Within GGA-PBEsol, the (001) facet of Cr2N5Ti3 (space group Immm) (21.9 Å thick) is found to have a total magnetic moment per atom of 0.42 Bohr magnetons per atom. Within HSE, the (110) surface of Sc3Co2Pd (space group P4/mmm) (8.9 Å film) is found to have a total magnetic moment per atom of 0.18 Bohr magnetons per atom.